DFT results

1T-SnS2-monolayer-supported Ta2 cluster, energetically lowest form found, including reactive binding to the surface
functional: HSE06+D3(BJ)//r²SCAN+rVV10
remark: the same calculation in r2SCAN+rVV10 missed its lab check; it reacts with the surface, and a lower structure may well be missing
binding energy per atom relative to free atoms (positive = bound): 7.84 eV

a 6-atom Sn cluster on Ru(0001), with a full layer of H in fcc hollows, lowest form found, unreacted with the surface
functional: r²SCAN+rVV10
remark: this method missed its lab check; a larger cell may hold a lower, longer shape; rests on an intact structure that is metastable against reacting with the surface
binding energy per atom relative to free atoms (positive = bound): 3.45 eV
energy required to break up into separate 4- and 2-atom clusters on the surface: -1.19 eV
energy required to break up into separate 3- and 3-atom clusters on the surface: -1.08 eV

adsorbed Co2 cluster on an α-cristobalite SiO2(101) slab with areal densities of 2.4 nm⁻² for OSi(CH3)3 and 2.4 nm⁻² for OH, most favorable adsorption geometry found, cluster unreacted with the surface
functional: r²SCAN+rVV10
remark: this method missed its lab check; an atom lies within the surface; rests on an intact structure that is metastable against reacting with the surface
binding energy per atom relative to free atoms (positive = bound): 1.74 eV

3-atom Sb cluster on the bare, p(2×2)-reconstructed Si(100) surface with buckled dimers, most favorable adsorption geometry found, cluster unreacted with the surface
functional: r²SCAN+rVV10
remark: this method missed its lab check
binding energy per atom relative to free atoms (positive = bound): 3.32 eV

a 6-atom Bi cluster on a free monolayer of MoS2, with one top S in 16 missing, lowest form found, unreacted with the surface
functional: DFT-PBEsol
remark: the same calculation in r2SCAN+rVV10 missed its lab check
binding energy per atom relative to free atoms (positive = bound): 2.74 eV